* the gas-phase silylation SiCl(CH3)3 + SiH4 → CH3Si(CH3)2SiH3 + HCl: PW6B95-D3(BJ)//ωB97X-D3(BJ) (remark: not checked against measurements) singlet TS enthalpy relative to isolated reactants (T = 298 K) 237.5 kJ/mol
* gas-phase reaction Ti(NMe2)3(NiPr2) → TiH(NMe2)3 + iPrN=CMe2: ωB97M-V//PBE0-D3(BJ) (remark: not checked against measurements) one-step enthalpic barrier at 298 K 173.5 kJ/mol, Δ‡G (one step, 298 K, 1 bar) 176 kJ/mol, Δ‡G (one step, 500 K, 1 bar) 177 kJ/mol, Δ‡G (one step, 700 K, 1 bar) 179 kJ/mol
* SiH₂I₂ + CH₃ → SiHI₂ + CH₄ (abstraction, gas phase): PW6B95-D3(BJ)//ωB97X-D3(BJ) (remark: the same calculation in ωB97M-V missed its lab check on activation energies) enthalpy of activation at 298 K (doublet pathway, from separated reactants) 6.9 kJ/mol
* the gas-phase abstraction Ir(MeCp)(chd) + NH2 → Ir(cyclo[C(CH2)CHCHCHCH])(chd) + NH3, chd: 1,3-cyclohexadiene: ωB97M-V//ωB97X-D3(BJ) (remark: this method missed its lab check on activation energies) enthalpy of activation at 298 K (doublet pathway, from separated reactants) 26.6 kJ/mol
* homogeneous gas-phase protolytic reaction between WOCl₄ and HCOOH producing WO(HCOO)Cl₃ and HCl: CCSD(T)//ωB97X-D3(BJ) (remark: the same calculation in ωB97M-V missed its lab check on activation energies; its basis overbinds saddles with such heavy atoms, so the barrier is probably too low) singlet TS enthalpy relative to isolated reactants (T = 298 K) -12.6 kJ/mol
* gas-phase reaction SiCl(CH3)3 + C6H5OH → Si(CH3)3(OC6H5) + HCl, second reactant: a molecular model of a phenolic hydroxyl; surface modeled: an oxidised carbon mask, or a resist: r2SCAN-D4//ωB97X-D3(BJ) (remark: not checked against measurements) singlet TS enthalpy relative to isolated reactants (T = 298 K) 106.9 kJ/mol
* gas-phase reaction CH3CH(OH)CH2NCH2 → CH3CHCHNCH2 + H2O: ωB97M(2)//PBE0-D3(BJ) (remark: the same calculation in ωB97M-V missed its lab check on main-group barriers) enthalpy barrier at 298 K for one step 263.2 kJ/mol
* bimolecular gas-phase addition step NH₃ + MoOCl₄ → Mo(NH₂)(OH)Cl₄: r2SCAN-D4//ωB97X-D3(BJ) (remark: not checked against measurements) singlet TS enthalpy relative to isolated reactants (T = 298 K) 130.9 kJ/mol
* gas-phase abstraction CuI + H → Cu + HI: r2SCAN-D4//ωB97X-D3(BJ) (remark: the same calculation in ωB97M-V missed its lab check on activation energies; the saddle lies below the separated products) enthalpy of activation at 298 K (doublet pathway, from separated reactants) -69.9 kJ/mol
* the gas-phase protolysis MoCl4 + HI → MoCl3I + HCl: PBE0-D3(BJ)//ωB97X-D3(BJ) (remark: the same calculation in ωB97M-V missed its lab check on activation energies) Δ‡H at 298 K (triplet PES, referenced to separated reactants) 46.8 kJ/mol
* gas-phase reaction PH2Cl → PH + HCl: r2SCAN-D4//ωB97M-V (remark: not checked against measurements; the products need a change of spin) one-step enthalpic barrier at 298 K 284.5 kJ/mol
* gas-phase reaction MoCl5 + HOSiH2OSiH2OH → Mo(OSiH2OSiH2OH)Cl4 + HCl, second reactant: a molecular model of a pair of neighbouring silanols; surface modeled: silica: ωB97M-V//ωB97X-D3(BJ) (remark: not checked against measurements; a proton relay through the neighboring OH wasn't searched, and can be far lower) enthalpy of activation at 298 K (doublet pathway, from separated reactants) -7.8 kJ/mol
* gas-phase oxidative addition Ir(C2H4)(acac) + H2O → IrH(C2H4)(acac)(OH), acac: acetylacetonate: r2SCAN-D4//ωB97X-D3(BJ) (remark: the same calculation in ωB97M-V missed its lab check on activation energies) singlet TS enthalpy relative to isolated reactants (T = 298 K) -71.9 kJ/mol
* the gas-phase reaction InMe3 + H2S → InMe2(SH) + CH4: CCSD(T)//PBE0-D3(BJ) (remark: not checked against measurements; the barrier from the reactants' complex may be much higher) one-step activation enthalpy at 298 K relative to the separated reactants 42.7 kJ/mol
* ligand-exchange pathway from SiH₃N(CH₃)₂ + Al(CH₃)₂Cl to SiH₂ClN(CH₃)₂ + AlH(CH₃)₂ in the gas phase: PW6B95-D3(BJ)//ωB97X-D3(BJ) (remark: not checked against measurements; the saddle lies below the separated products) singlet TS enthalpy relative to isolated reactants (T = 298 K) 30.1 kJ/mol
* gas-phase reaction Y(OiPr)3 + H2O → Y(OH)(OiPr)2 + iPrOH: ωB97M-V//PBE0-D3(BJ) (remark: not checked against measurements; the saddle lies below the separated products; the reactants first form a complex; the barrier from the reactants' complex may be much higher) one-step activation enthalpy at 298 K relative to the separated reactants -80.8 kJ/mol, Δ‡G (one step, 298 K, 1 bar, from separated reactants) -29 kJ/mol, Δ‡G (one step, 500 K, 1 bar, from separated reactants) 8 kJ/mol, Δ‡G (one step, 700 K, 1 bar, from separated reactants) 44 kJ/mol
* gas-phase reaction Si(CH3)3(OC(CH3)(CHC(CH3)(O))) → Si(CH2)(CH3)(OC(CH3)(CHC(CH3)(O))) + CH4: optB88-vdW//PBE0-D3(BJ) (remark: the same calculation in ωB97M-V missed its lab check on main-group barriers) enthalpy barrier at 298 K for one step 282.5 kJ/mol
* the gas-phase reaction Al(MeCp)(CH3)2 → AlH(CH3)2 + cyclo[C(CH2)CHCHCHCH]: rev-vdW-DF2//PBE0-D3(BJ) (remark: the same calculation in ωB97M-V missed its lab check on main-group barriers; the saddle lies below the separated products; a bond opens before this saddle, over an unknown barrier) enthalpy barrier at 298 K for one step 151.5 kJ/mol
* gas-phase reaction SiCl3(CH2CH2CH3) + cyclo[NHSiH2NHSiH2] → SiCl2(CH2CH2CH3)(NHSiH2NHSiH2Cl), second reactant: a molecular model of a silazane ring of two Si; surface modeled: silicon nitride: PW6B95-D3(BJ)//ωB97X-D3(BJ) (remark: not checked against measurements; a structure keeps a stray imaginary mode; part of the path wasn't followed, so the barrier may be higher) singlet TS enthalpy relative to isolated reactants (T = 298 K) 23.8 kJ/mol
* gas-phase reaction InH2Ph → InH + C6H6: CCSD(T)//PBE0-D3(BJ) (remark: not checked against measurements) one-step enthalpic barrier at 298 K 224.3 kJ/mol
* gas-phase reaction AsH2(NCO) → AsH + HNCO: r2SCAN-D4//PBE0-D3(BJ) (remark: not checked against measurements; the products need a change of spin) one-step enthalpic barrier at 298 K 200.4 kJ/mol
* gas-phase reaction SiMe3(vinyl) → SiHMe3 + C2H2: ωB97M-V//PBE0-D3(BJ) (remark: not checked against measurements) one-step enthalpic barrier at 298 K 367.6 kJ/mol, Δ‡G (one step, 298 K, 1 bar) 366 kJ/mol, Δ‡G (one step, 500 K, 1 bar) 364 kJ/mol, Δ‡G (one step, 700 K, 1 bar) 363 kJ/mol
* the gas-phase reaction Ru(chd)(CO)2 + HOSiH2OSiH2OH → RuH(OSiH2OSiH2OH)(chd)(CO)2, second reactant: a molecular model of a pair of neighbouring silanols; surface modeled: silica; chd: 1,3-cyclohexadiene: PW6B95-D3(BJ)//ωB97X-D3(BJ) (remark: not checked against measurements; a proton relay through the neighboring OH wasn't searched, and can be far lower) singlet TS enthalpy relative to isolated reactants (T = 298 K) 72.4 kJ/mol
* gas-phase reaction Mo(acac)3 → Mo(acac)2(CH3) + CH3C(O)CHCO, acac: acetylacetonate: r2SCAN-D4//PBE0-D3(BJ) (remark: the same calculation in ωB97M-V missed its lab check on main-group barriers; the saddle lies below the separated products; a bond opens before this saddle, over an unknown barrier) enthalpy barrier at 298 K for one step 237.9 kJ/mol